| Formula | Symmetry | Case | expt. | Theory | Remark | Result |
|---|---|---|---|---|---|---|
| Cu4MnSn | #8 | neutral tin vacancy, 36-atom cell, from the pure elements | - | DFT-r2SCAN | - | energy of formation 2.3 eV |
| Ca3Zn2Ga | P-3m1 | - | - | TM | - | DOS near E_F (about ±0.4 eV) 0.572 states/eV per atom |
| Fe2CoGe | F-43m | Al substituting for Co, 1 in 8 | - | DFT-r2SCAN | doubtful: it includes the strain energy of another functional's geometry | substitution energy E_sub 0.6 eV |
| BaV2P2 | I4/mmm | As substituting for P, 1 in 10 | - | DFT-HSE06 | - | DOS near E_F (about ±0.4 eV) 0.478 states/eV per atom |
| NbRuRhAl | - | (110) film, about 8 Å thick | - | HSEsol | - | work function Φ 4.5 eV |
| Nb2MoGe2 | P4/mbm | - | - | AM05 | - | formation enthalpy -0.4 eV/atom |
| AlAsGa2Te3(010) surface | #8 | 6.1 Å film | - | MS0 | - | electron affinity (EA) 4.5 eV |
| Mg2Rh4SnGe | P4/mmm | - | - | DFT-HSE06 | - | DOS near E_F (about ±0.4 eV) 0.306 states/eV per atom |
| B1 NY | - | strontium substitutional on yttrium, 1 in 27 | undoped NY (Fm-3m): band gap 1.5 eV | DFT-r2SCAN | - | theoretical maximum gap around the Fermi energy 0.664 eV; theoretical energy gap between occupied and unoccupied states 0.000 eV |
| GaNbO4(010) surface | #30 | 9.3 Å film | - | DFT-HSE06 | - | theoretical lowest direct bandgap 4.867 eV |
| YZr11 | P6/mmm | neutral Zr vacancy (next to 12 Zr), 36-atom cell, Zr-rich | - | DFT-PBEsol | - | energy of formation 1.1 eV |
| IrCo2 | C2/m | - | - | TM | - | DOS near E_F (about ±0.2 eV) 1.096 states/eV per atom; spin polarisation of the electronic states near the Fermi level -19.48 %; highest spin moment of any atom 1.830 Bohr magnetons |